Computed values

P1 Ta1 V2 (1 3 1) surface (space group Cmcm, orthorhombic) / r²SCAN / surface energy: 2.69 J/m²
wurtzite LaN (space group P63mc), (0001) surface / r²SCAN (remark: may be polar) / surface energy: 0.93 J/m²
Ge1 O3 Tl1 (2 1 0) surface (space group Pm-3m, cubic) / r2SCAN+rVV10 (remark: perhaps lowered by a distortion) / surface energy: 0.73 J/m²
Mg2 Rh3 Sb1 (11-23) surface (space group R-3m, rhombohedral) / GGA-PBEsol / surface energy: 1.35 J/m²
Fe1 Sb2 (1 0 1) surface (space group Pnnm, orthorhombic) / r²SCAN / surface energy: 0.75 J/m²
Fe1 Ru3 Si4 (10-14) surface (space group R-3m, rhombohedral), NM calculation / r²SCAN / surface energy: 1.98 J/m²
TbIn3F6 (space group R3), (21-31) surface / r²SCAN (remark: perhaps lowered by a distortion) / surface energy: 0.06 J/m²
P1 Sb1 Sn4 Te4 (0 0 1) surface (space group C2/m, monoclinic) / r²SCAN / surface energy: 0.21 J/m²
YB2C2 (space group I4/mcm), (112) surface / r²SCAN / surface energy: 1.71 J/m²
Ge1 N2 Zr3 (20-21) surface (space group P6_3/mmc, hexagonal) / r²SCAN / surface energy: 1.67 J/m²
Hf2 K2 N3 O2 Y1 (0001) surface (space group R-3m, rhombohedral) / r²SCAN (remark: may be polar) / surface energy: 0.84 J/m²
Ni1 Ti1 Zn2 (1 1 0) surface (space group Fm-3m, cubic), NM calculation / r²SCAN / surface energy: 1.76 J/m²
Cu2 Ga1 P3 S3 Si2 Zn1 (1 0 -1) surface (space group P2, monoclinic) / r2SCAN+rVV10 (remark: may be polar) / surface energy: 0.98 J/m²
Ca1 Cd1 S2 (11-21) surface (space group P3m1, trigonal) / r²SCAN / surface energy: 0.63 J/m²
Al7 Co1 O48 W8 Y8 (0 1 1) surface (space group P1, triclinic), NM calculation / r2SCAN+rVV10 (remark: may be polar) / surface energy: 1.80 J/m²
Ca1 O8 Sn1 W2 (0 0 1) surface (space group C2, monoclinic) / r2SCAN+U / surface energy: 0.55 J/m²